Calculated properties

Zr3WN6 (space group Cmc21), neutral tungsten vacancy (VW), 40-atom supercell, elemental reference states by HSE (remark: doubtful: it includes the strain energy of another functional's geometry) → formation energy 4.5 eV
trigonal K2SiH6 by HSE → formation energy per atom -0.2 eV atom⁻¹
Nb2Mo3Se10 (space group Cm), 2D sheet, 1L by r²SCAN → IP 5.7 eV
BaZnSe2 (101) surface (space group P42/m), d_slab = 8.5 Å by DFT-LDA → IP 5.3 eV
YAuBi2 (space group P4/nmm) by r²SCAN → density of states within about 0.2 eV of the Fermi energy 0.377 states/eV per atom
Ti3Rh2In3 (space group P-62m), niobium-on-titanium substitution (NbTi), sublattice concentration 1/9 by MACE-MPA-0 (machine-learned potential) → substitutional energy 0.7 eV
NbWMo4 (100) surface (space group Cmm2), d_slab = 6.3 Å by rev-vdW-DF2 (remark: doubtful: it includes the strain energy of another functional's geometry) → surface energy per unit area 3.6 J m⁻²
CaNiO3 (space group I4/mcm) by r²SCAN → density of states within about 0.2 eV of the Fermi energy 0.684 states/eV per atom, max. atomic spin moment ms 0.359 μB
Cd4Zn2Se5Te (space group P3m1), antimony-on-selenium substitution (SbSe) (site 2 of 5), sublattice concentration 1/15 by GGA-PBEsol → calculated gap between the highest occupied and lowest unoccupied levels 0.000 eV
monoclinic CoGeO3 (001) surface, d_slab = 4.9 Å by HSE → EA 3.5 eV
AuCu4In (space group F-43m), magnesium-on-indium substitution (MgIn), sublattice concentration 1/4 by r²SCAN → a-axis length 6.946 Å, ⟨d⟩ from the doped site to its 16 NNs 2.885 Å, volume change per atom -0.648 %
Sr2Pt4CuAl3 (space group P-4m2), neutral Al-on-Pt antisite (site 2 of 3), 30-atom cell by r²SCAN → density of states within about 0.4 eV of the Fermi energy 0.397 states/eV per atom
FeIr2Pd (space group R3m), (11-20) surface, 4.0 Å film by r²SCAN (remark: doubtful) → surface energy per unit area 2.4 J m⁻²
LaScAgGa (110) surface (space group F-43m), d_slab = 5.1 Å by HISS → EA 2.7 eV
LiNbO3-type MgTiO3 (space group R3c) by PBEsol+DMFT → largest local d moment surviving at long times in the paramagnet 0.015 μB, maximum equal-time d-shell moment 1.172 μB
Ba2PdSe (11-20) surface (space group R-3m), d_slab = 4.6 Å by HSE → calculated Eg (direct) 1.488 eV
KZnP, (11-20) film, about 10 Å thick (on the ordered crystal's own axes), with Rb for the outermost K by HSE → calculated Eg (direct) 1.801 eV
CoCuIn (space group Cmcm), Ga substituting for In, 1 in 8 by GGA-PBEsol → a-axis length 4.040 Å, unit-cell parameter b 8.297 Å, lattice parameter c 4.996 Å, ⟨d⟩ from the doped site to its 15 NNs 2.858 Å, volume change per atom -1.854 %
SrNiGe2 (100) surface (space group Cmmm), d_slab = 8.3 Å by WC (remark: doubtful: it includes the strain energy of another functional's geometry) → surface energy per unit area 1.0 J m⁻²
ordered Ge0.75Si0.25 (space group P21/m), phosphorus-on-germanium substitution (PGe) (site 1 of 3), sublattice concentration 1/48 by DFT-LDA → calculated gap between the highest occupied and lowest unoccupied levels 0.000 eV
6H-BaFeO3, cobalt-on-iron substitution (CoFe) (site 2 of 2), sublattice concentration 1/6 by HSE → density of states within about 0.4 eV of the Fermi energy 0.009 states/eV per atom, M_tot per cell 19 μB, max. atomic spin moment ms 4.050 μB
Mo6NiGa (space group Pm-3) by BEEF-vdW → density of states within about 0.4 eV of the Fermi energy 0.830 states/eV per atom
MgScCu2, (10-10) film, about 11 Å thick (on the ordered crystal's own axes), with Au for the outermost Cu by HISS+SOC → density of states within about 0.2 eV of the Fermi energy 0.490 states/eV per atom
KLi2AsBr6 (space group R-3), (10-10) surface, 7.7 Å film by TASK → EA 4.7 eV
VMo2 (space group Cmcm), neutral V vacancy, 36-atom cell, Mo-rich by HSE (remark: doubtful: it includes the strain energy of another functional's geometry) → formation energy 4.1 eV
YSc8 (space group I4/mmm) by GGA-PBEsol → elastic constant C33 71.36 GPa, elastic constant C44 36.74 GPa, Poisson's ratio (Hill) 0.295, vL (polycrystal) 5.016 km s⁻¹, polycrystalline shear wave velocity 2.704 km s⁻¹, elastic Debye temperature θD 310.1 K
1T-HfTe2 (space group P-3m1), tin-on-hafnium substitution (SnHf), sublattice concentration 1/9 by r²SCAN+D3(BJ) → density of states within about 0.4 eV of the Fermi energy 0.228 states/eV per atom
RbAgBr3 (space group I4/m) by HSE → density of states within about 0.4 eV of the Fermi energy 0.189 states/eV per atom
Y6PdIn2 (space group P-62m), lutetium-on-yttrium substitution (LuY) (14-fold site), sublattice concentration 1/18 by MS-PBEl (remark: doubtful: it includes the strain energy of another functional's geometry) → substitutional energy 0.0 eV
Pd2TeSe6 (11-20) surface (space group P-31m), d_slab = 10.1 Å by HSE → EA 4.8 eV
ordered Cs1.5Rb0.5NaAs (11-20) surface (space group P3m1), d_slab = 5.4 Å by r²SCAN → calculated Eg (direct) 0.238 eV
cubic antiperovskite Ca3GeO (space group Pm-3m), Sc substituting for Ca, 1 in 24 by AM05 (remark: doubtful: it includes the strain energy of another functional's geometry) → substitutional energy 0.4 eV